Crystal  Space group  Case  Method  Result
GaSe  -  sheet  SCAN  lowest q = 0 optical phonon frequency ν_opt (minus sign if imaginary) 51.01 cm-1
ZrVSiN  R3m, rhombohedral  -  LDA  lowest q = 0 optical phonon frequency ν_opt (minus sign if imaginary) 178.5 cm-1
Zr4Co4Sb3As  P-43m, cubic  -  PET-OMat-S (machine-learned potential)  lowest q = 0 optical phonon frequency ν_opt (minus sign if imaginary) 97.75 cm-1
SiMoN2  P3m1, trigonal  -  PET-OMat-S (machine-learned potential)  lowest q = 0 optical phonon frequency ν_opt (minus sign if imaginary) 166.7 cm-1
rutile TiO2  P42/mnm  +2% uniaxial strain along [001]  GFN1-xTB (tight binding)  lowest q = 0 optical phonon frequency ν_opt (minus sign if imaginary) -201.9 cm-1
Sc3InS3Se3  R3m  -  PET-OMAD-S+D3(BJ) (machine-learned potential)  lowest q = 0 optical phonon frequency ν_opt (minus sign if imaginary) 25.66 cm-1
CdZn3S3Se  P3m1  +3% biaxial strain in the (0001) plane  PBEsol  lowest q = 0 optical phonon frequency ν_opt (minus sign if imaginary) 40.62 cm-1
SnSiO4  P21212, orthorhombic  -  MACE-MPA-0 (machine-learned potential)  lowest q = 0 optical phonon frequency ν_opt (minus sign if imaginary) 161.2 cm-1
LaAl2GaO6  R3, rhombohedral  -  PBEsol  lowest q = 0 optical phonon frequency ν_opt (minus sign if imaginary) 128.8 cm-1
Na2AuP  Cmcm, orthorhombic  uniaxial [001] strain of +1%  PET-MAD-S 1.6 (machine-learned potential)  lowest q = 0 optical phonon frequency ν_opt (minus sign if imaginary) 55.34 cm-1
ZrSiC2  R3m, rhombohedral  -  PBEsol  lowest q = 0 optical phonon frequency ν_opt (minus sign if imaginary) 128.7 cm-1
SrMg2CO  P3m1, trigonal  -  SevenNet-l3i5 (machine-learned potential)  lowest q = 0 optical phonon frequency ν_opt (minus sign if imaginary) 127.1 cm-1
CsK3Cl4  Pm-3m, cubic  under biaxial strain of +0.8% in the (001) plane  PBE  lowest q = 0 optical phonon frequency ν_opt (minus sign if imaginary) 34.28 cm-1
Hf5SiN8  F-43m, cubic  -  PBE  lowest q = 0 optical phonon frequency ν_opt (minus sign if imaginary) 42.48 cm-1; n_e − n_o 0.000
Al2TeSe  R3m, rhombohedral  with the lattice vectors of Ga2TeSe  PBE+D3(BJ)  lowest q = 0 optical phonon frequency ν_opt (minus sign if imaginary) 55.79 cm-1
MgZn2O3  P3m1, trigonal  under biaxial strain of -3% in the (0001) plane  rigid-ion Morse (force field)  lowest q = 0 optical phonon frequency ν_opt (minus sign if imaginary) 47.00 cm-1
dhcp aluminium  -  under biaxial strain of +1% in the (0001) plane  PET-OMat-S (machine-learned potential)  lowest q = 0 optical phonon frequency ν_opt (minus sign if imaginary) 76.37 cm-1
MnCoPd  I4mm, tetragonal  -  PET-OMat-S (machine-learned potential)  lowest q = 0 optical phonon frequency ν_opt (minus sign if imaginary) 145.5 cm-1
Bi2O2Se (bismuth oxyselenide)  I4/mmm, tetragonal  under biaxial strain of +3.6% in the (110) plane  PBE  lowest q = 0 optical phonon frequency ν_opt (minus sign if imaginary) -59.09 cm-1
Sc4C3N  Pm-3m, cubic  -  PBEsol  lowest q = 0 optical phonon frequency ν_opt (minus sign if imaginary) 227.1 cm-1
ZnPb3O4  I4mm  -  PBE+D3(BJ)  lowest q = 0 optical phonon frequency ν_opt (minus sign if imaginary) 60.72 cm-1
NbSe2 (niobium(IV) selenide)  -  freestanding sheet  PBE  lowest q = 0 optical phonon frequency ν_opt (minus sign if imaginary) 140.2 cm-1
MnRhCd2  Fm-3m, cubic  -  MACE-MPA-0 (machine-learned potential)  lowest q = 0 optical phonon frequency ν_opt (minus sign if imaginary) 112.0 cm-1
KLaTa2O6  P4/mmm, tetragonal  -  MACE-MPA-0 (machine-learned potential)  lowest q = 0 optical phonon frequency ν_opt (minus sign if imaginary) -37.71 cm-1